formula	case	method	remark	result
oxidative addition PtCl2(CO)(g) + SiH2Cl2(g) → Pt(SiH2Cl)Cl3(CO)(g)	-	PW6B95-D3(BJ)//ωB97X-D3(BJ)	the same calculation in ωB97M-V missed its lab check on transition metals' reaction enthalpies; a species has a lower, rearranged form	heat of reaction ΔH at 298 K -26.4 kJ mol⁻¹
gas-phase reaction BH2I → BH2 + I	-	CCSD(T)//PBE0-D3(BJ)	not checked against measurements	ΔH_rxn at 298 K 359.8 kJ mol⁻¹
protonolysis reaction ZrF4(g) + HCl(g) → ZrClF3(g) + HF(g)	-	CCSD(T)//ωB97X-D3(BJ)	the same calculation in ωB97M-V missed its lab check on transition metals' reaction enthalpies	heat of reaction ΔH at 298 K 21.6 kJ mol⁻¹
gas-phase reaction MoOF4 + SiCl(OSiH3)3 → MoOClF3 + SiF(OSiH3)3	second reactant: a molecular model of a chloride; surface modeled: silica	ωB97M-V//ωB97X-D3(BJ)	not checked against measurements	heat of reaction ΔH at 298 K -29.0 kJ mol⁻¹; Gibbs free energy change for the reaction at 100 °C and 1 bar -26.8 kJ mol⁻¹; Gibbs free energy change for the reaction at 200 °C and 1 bar -26.7 kJ mol⁻¹; Gibbs free energy change for the reaction at 300 °C and 1 bar -26.7 kJ mol⁻¹; Gibbs free energy change for the reaction at 400 °C and 1 bar -26.7 kJ mol⁻¹
the gas-phase reaction Ta(NtBu)(NEt2)3 + H2O → Ta(NtBu)(NEt2)2(OH) + HNEt2	-	ωB97M-V//PBE0-D3(BJ)	not checked against measurements	heat of reaction at 298 K (ΔH, negative if exothermic) -50.4 kJ mol⁻¹; ΔG_rxn at 298 K and 1 bar -64 kJ mol⁻¹; ΔG_rxn at 500 K and 1 bar -76 kJ mol⁻¹; ΔG_rxn at 700 K and 1 bar -88 kJ mol⁻¹
gas-phase reaction cyclo[CH2CH2CH2CH2CH2] → cyclo[CH2CH2CH2CH2CH] + H	-	r2SCAN-D4//PBE0-D3(BJ)	-	ΔH_rxn at 298 K 374.9 kJ mol⁻¹
the gas-phase reaction SeHMe → Se + CH4	-	PBE0-D3(BJ)	not checked against measurements	heat of reaction at 298 K (ΔH, negative if exothermic) 147.8 kJ mol⁻¹; ΔS_rxn at 298 K and 1 bar 95 J/(mol K)
gas-phase reaction Ir(MeCp)(CO)2 + H2 → IrH(CO)2 + MeCpH	-	PBE0-D3(BJ)	not checked against measurements	heat of reaction at 298 K (ΔH, negative if exothermic) 204.1 kJ mol⁻¹; ΔS_rxn at 298 K and 1 bar 71 J/(mol K)
gas-phase reaction Zr(NiPr2)(OMe)3 → Zr(NHiPr)(OMe)3 + propene	-	CCSD(T)//PBE0-D3(BJ)	not checked against measurements	heat of reaction at 298 K (ΔH, negative if exothermic) 70.6 kJ mol⁻¹
the gas-phase reaction SiH2I2 → SiI2 + H2	-	r2SCAN+rVV10//PBE0-D3(BJ)	not checked against measurements	ΔH_rxn at 298 K 141.2 kJ mol⁻¹
gas-phase reaction AlH2(CH2CHCH2) → AlH2 + CH2CHCH2	-	r2SCAN-D4//PBE0-D3(BJ)	not checked against measurements	ΔH_rxn at 298 K 274.3 kJ mol⁻¹
gas-phase reaction MoCpEt(CO)3 + SiH4 → MoCpH(CO)3 + SiH3Et	-	PBE0-D3(BJ)	not checked against measurements	heat of reaction at 298 K (ΔH, negative if exothermic) -79.4 kJ mol⁻¹; ΔS_rxn at 298 K and 1 bar 47 J/(mol K)
gas-phase reaction HfCp2(OiPr)2 → HfCp2H(OiPr) + Me2CO	-	ωB97M(2)//PBE0-D3(BJ)	not checked against measurements	heat of reaction at 298 K (ΔH, negative if exothermic) 175.6 kJ mol⁻¹
the gas-phase reaction ZrCl4 + HF → ZrFCl3 + HCl	-	r2SCAN-D4//PBE0-D3(BJ)	not checked against measurements	heat of reaction at 298 K (ΔH, negative if exothermic) -24.7 kJ mol⁻¹
the gas-phase abstraction Mo(N(CH3)2)4 + H → Mo(CH3NCH2)(N(CH3)2)3 + H2	-	r2SCAN-D4//ωB97X-D3(BJ)	the same calculation in ωB97M-V missed its lab check on transition metals' reaction enthalpies	heat of reaction ΔH at 298 K -161.4 kJ mol⁻¹
gas-phase ligand exchange Al(CH3CH(CH3)O)(CH3)2 + Zn(C2H5)2 → Al(CH3CH(CH3)O)(C2H5)(CH3) + Zn(C2H5)(CH3)	-	PW6B95-D3(BJ)//ωB97X-D3(BJ)	not checked against measurements	heat of reaction ΔH at 298 K -2.0 kJ mol⁻¹
the gas-phase abstraction Pt(MeCp)(CH3)3 + NH2 → Pt(cyclo[C(CH2)CHCHCHCH])(CH3)3 + NH3	-	PBE0-D3(BJ)//ωB97X-D3(BJ)	the same calculation in ωB97M-V missed its lab check on transition metals' reaction enthalpies	heat of reaction ΔH at 298 K -64.9 kJ mol⁻¹
ligand redistribution SnCl2(g) + Al(CH3)3(g) → Sn(CH3)Cl(g) + Al(CH3)2Cl(g)	-	PW6B95-D3(BJ)//ωB97X-D3(BJ)	not checked against measurements	heat of reaction ΔH at 298 K -12.5 kJ mol⁻¹
gas-phase reaction Rh(acnac)3 + NH3 → Rh(NH2)(acnac)2 + Hacnac	acnac: 4-methylamino-3-penten-2-onato	ωB97M-V//PBE0-D3(BJ)	not checked against measurements	heat of reaction at 298 K (ΔH, negative if exothermic) 157.2 kJ mol⁻¹; ΔG_rxn at 298 K and 1 bar 130 kJ mol⁻¹; ΔG_rxn at 500 K and 1 bar 112 kJ mol⁻¹; ΔG_rxn at 700 K and 1 bar 95 kJ mol⁻¹
the gas-phase reaction AlMeCl2 + NH3 → AlMeCl(NH2) + HCl	-	r2SCAN-D4//PBE0-D3(BJ)	not checked against measurements	heat of reaction at 298 K (ΔH, negative if exothermic) 62.5 kJ mol⁻¹
gas-phase oxidative addition RhCp + SiH2Cl2 → Rh(SiH2Cl)CpCl	-	ωB97M-V//ωB97X-D3(BJ)	this method missed its lab check on transition metals' reaction enthalpies	heat of reaction ΔH at 298 K -145.8 kJ mol⁻¹; Gibbs free energy change for the reaction at 100 °C and 1 bar -84.6 kJ mol⁻¹; Gibbs free energy change for the reaction at 200 °C and 1 bar -67.1 kJ mol⁻¹; Gibbs free energy change for the reaction at 300 °C and 1 bar -49.6 kJ mol⁻¹; Gibbs free energy change for the reaction at 400 °C and 1 bar -32.1 kJ mol⁻¹
the gas-phase ligand exchange Mo(N(CH3)2)4 + Al(CH3)2Cl → Mo(N(CH3)2)3Cl + Al(N(CH3)2)(CH3)2	-	PBE0-D3(BJ)//ωB97X-D3(BJ)	not checked against measurements	heat of reaction ΔH at 298 K 10.7 kJ mol⁻¹
gas-phase reaction MgMe2 + H2O → MgMe(OH) + CH4	-	ωB97M-V//PBE0-D3(BJ)	not checked against measurements	heat of reaction at 298 K (ΔH, negative if exothermic) -136.4 kJ mol⁻¹; ΔG_rxn at 298 K and 1 bar -135 kJ mol⁻¹; ΔG_rxn at 500 K and 1 bar -134 kJ mol⁻¹; ΔG_rxn at 700 K and 1 bar -132 kJ mol⁻¹
gas-phase reaction Nb(NtBu)(NEt2)3 → Nb(NtBu)(NHEt)(NEt2)2 + C2H4	-	PBE0-D3(BJ)	not checked against measurements	heat of reaction at 298 K (ΔH, negative if exothermic) 92.9 kJ mol⁻¹; ΔS_rxn at 298 K and 1 bar 174 J/(mol K)
protonolysis reaction Ga(CH3)3(g) + HCl(g) → Ga(CH3)2Cl(g) + CH4(g)	-	ωB97M-V//ωB97X-D3(BJ)	-	heat of reaction ΔH at 298 K -151.1 kJ mol⁻¹; Gibbs free energy change for the reaction at 100 °C and 1 bar -148.9 kJ mol⁻¹; Gibbs free energy change for the reaction at 200 °C and 1 bar -148.4 kJ mol⁻¹; Gibbs free energy change for the reaction at 300 °C and 1 bar -147.7 kJ mol⁻¹; Gibbs free energy change for the reaction at 400 °C and 1 bar -146.8 kJ mol⁻¹
gas-phase reaction HfMe4 + H2S → HfMe3(SH) + CH4	-	PBE0-D3(BJ)	not checked against measurements; a structure keeps a stray imaginary mode	heat of reaction at 298 K (ΔH, negative if exothermic) -140.6 kJ mol⁻¹; ΔS_rxn at 298 K and 1 bar 9 J/(mol K)
the gas-phase reaction CH3CH(CH3)CHC(CH3)CH3 → CH3CHCHC(CH3)CH3 + CH3	-	r2SCAN-D4//PBE0-D3(BJ)	-	ΔH_rxn at 298 K 257.7 kJ mol⁻¹
the gas-phase ligand exchange Cu(iPr-amd) + AlH(CH3)2 → CuH + Al(iPr-amd)(CH3)2	iPr-amd: N,N'-diisopropylacetamidinate	PW6B95-D3(BJ)//ωB97X-D3(BJ)	not checked against measurements	heat of reaction ΔH at 298 K -149.1 kJ mol⁻¹
formation of TaF4 and SiCl3F from TaF5 and SiCl3 via gas-phase abstraction	-	r2SCAN-D4//ωB97X-D3(BJ)	the same calculation in ωB97M-V missed its lab check on transition metals' reaction enthalpies; strong spin-orbit coupling is left out	heat of reaction ΔH at 298 K -43.2 kJ mol⁻¹
gas-phase reaction RhF6 → RhF5 + F	-	RPBE//PBE0-D3(BJ)	not checked against measurements	ΔH_rxn at 298 K 248.1 kJ mol⁻¹
gas-phase reaction Ru(EtCp)Me(CO)2 + NH3 → RuMe(NH2)(CO)2 + EtCpH	-	CCSD(T)//PBE0-D3(BJ)	not checked against measurements	heat of reaction at 298 K (ΔH, negative if exothermic) 223.6 kJ mol⁻¹
gas-phase reaction MoO2HI → MoO2 + HI	-	CCSD(T)//PBE0-D3(BJ)	not checked against measurements; a large T1 diagnostic	heat of reaction at 298 K (ΔH, negative if exothermic) 314.0 kJ mol⁻¹